Simulation summary

r2SCAN gives NbFeRhPt intermetallic (No. 47) a color coordinate L* of 84, a CIELAB a* of -1, a color parameter b* of 2 and a CIELAB chroma C* of 2.

r2SCAN predicts that Ti$_{5}$Ta$_{4}$W$_{2}$ intermetallic (No. 2) has an average volume per atom of 17 Å³/atom.